Calculated properties

r2SCAN+rVV10 gives SnO (Cmce) a total magnetic moment per atom of 0.00 μB/atom.

DFT-PBE predicts that KCaBi (P4/nmm) has a total magnetic moment per atom of 0.00 μB/atom.

DFT-r2SCAN gives Rh2FeSn (I4/mmm) a total magnetic moment per atom of 1.03 μB/atom. As measured, Rh2FeSn (I4/mmm) has a saturation moment per atom of 0.925 μB (tetragonally distorted Heusler, 4.2 K).

DFT-r2SCAN gives V3Re4Si (Im-3m) a total magnetic moment per atom of 0.00 μB/atom.

DFT-PBE predicts that Dy2O2Te (P-3m1) (remark: 4f moments left out) has a total magnetic moment per atom of 0.00 μB/atom.

DFT-r2SCAN predicts that LiNbO3 (C2/m) has a total magnetic moment per atom of 0.00 μB/atom.

DFT-r2SCAN gives Re2CuSnSb4 (I-42m) a total magnetic moment per atom of 0.00 μB/atom.

r2SCAN+rVV10 predicts that TiOCl (Pmmn) has a total magnetic moment per atom of 0.00 μB/atom.

DFT-r2SCAN gives Hf3Pd4 (R-3) a total magnetic moment per atom of 0.00 μB/atom.

DFT-PBE gives BaWO4 (I41/amd) a total magnetic moment per atom of 0.00 μB/atom.

DFT-PBE gives MgB2H2 (P-3m1) a total magnetic moment per atom of 0.00 μB/atom.

DFT-r2SCAN predicts that TiCuAl2 (P4/mmm) has a total magnetic moment per atom of 0.00 μB/atom.